Calculated properties

| formula | space group | case | functional | lowest of the three local vibrational mode energies of F (host atoms fixed) [meV] | F LVM energy (middle of 3 modes, fixed host) [meV] | ħω_max of the three F modes (fixed host) [meV] |
|---|---|---|---|---|---|---|
| niobium nitride (Nb4N3) | I4/mmm | F in an interstitial position (F_{i}), another low site, F next to 6 Nb and 12 N, 2.07 Å from the nearest ideal Nb site | r2SCAN | 20 | 20 | 27 |